* an extra H atom in amorphous Ru72B28, in one cell, at the highest saddle of the easiest endless path, with nearby atoms Ru 1.69, Ru 1.70, Ru 1.78 Å away: r2SCAN (remark: a learned potential made the glass) imaginary local-mode frequency of H with the host fixed, lowest of three 500 cm-1, second-highest of the three vibrational frequencies of H in the frozen host 1290 cm-1, highest of the three H vibrational frequencies with host atoms fixed 1873 cm-1